- amorphous La0.8Al0.2O0.91N0.39 on monolayer WS2: DFT-r2SCAN (remark: a learned potential made the glass; this method failed its lab check) mass density of the insulator 5.665 g cm⁻³, ε_∞ of the gate dielectric 4.818
- Al0.6Ta0.4O1.9/1L MoS2 stack: DFT-r2SCAN (remark: a learned potential made the glass; this method failed its lab check) mass density of the insulator 4.990 g cm⁻³, ε_∞ of the gate dielectric 3.123
- amorphous Y0.6Er0.4O1.5 on 4H-SiC: DFT-r2SCAN (remark: a learned potential made the glass) mass density of the insulator 6.437 g cm⁻³, ε_∞ of the gate dielectric 3.768
- amorphous Zr0.7Mg0.3O1.7 on GaN: DFT-r2SCAN (remark: a learned potential made the glass) mass density of the insulator 4.769 g cm⁻³, ε_∞ of the gate dielectric 4.091
- Y0.8Sr0.2O1.4/Si stack: DFT-r2SCAN (remark: a learned potential made the glass; this method failed its lab check) mass density of the insulator 4.708 g cm⁻³, ε_∞ of the gate dielectric 3.617
- Be0.7Mg0.3O/GaN stack: DFT-r2SCAN (remark: a learned potential made the glass) mass density of the insulator 2.552 g cm⁻³, ε_∞ of the gate dielectric 2.672
- Lu0.7Hf0.3O1.65/GaN stack: DFT-r2SCAN (remark: a learned potential made the glass) mass density of the insulator 9.169 g cm⁻³, ε_∞ of the gate dielectric 3.790
- Si0.8Al0.2O1.9/1L WSe2 stack: DFT-r2SCAN (remark: a learned potential made the glass; this method failed its lab check) mass density of the insulator 2.261 g cm⁻³, ε_∞ of the gate dielectric 2.173